Simulation summary

We ran r2SCAN meta-GGA on LaZnB5O10 (lanthanum zinc pentaborate) (No. 14) and found that its electron mass (along b) is 22 m_e.
When NbMn4Pt15 (No. 123) is calculated with r2SCAN meta-GGA, the states at the Fermi level is 0.65 per eV per atom.
We ran r2SCAN meta-GGA on Sr2Al6O11 (Pnnm) and found that its hole mass (along a) is 4.6 m_e and its hole mass (along c) is 49 m_e.
When La3Ru2Si4 (C2/m) is calculated with r2SCAN meta-GGA, the mean Bader basin volume (La) is 22.3 Å³, the mean Bader basin volume (Ru) is 21.7 Å³ and the mean Bader basin volume (Si) is 20.5 Å³.
We ran r2SCAN meta-GGA on Zr6Sn2C (Fm-3m) and found that its wavelength (dip in reflectance) is 480 nm and its reflectance (dip in reflectance) is 45 %.
We ran r2SCAN meta-GGA on Rb2SiTe3O12 (No. 166) and found that its electron mass (in the ab plane) is 0.35 m_e and its electron mass (along c) is 0.31 m_e.
We ran r2SCAN meta-GGA on elpasolite Rb2NaScF6 and found that its mean Bader basin volume (Rb) is 24.2 Å³, its mean Bader basin volume (Na) is 7.8 Å³, its mean Bader basin volume (Sc) is 8.0 Å³ and its mean Bader basin volume (F) is 15.5 Å³.
We ran HSE06 hybrid DFT on PbHfBr6 (C2/m) and found that its calculated least direct gap is 3.74 eV, its calculated band gap with spin-orbit coupling is 3.20 eV and its calculated least direct gap with spin-orbit coupling is 3.20 eV.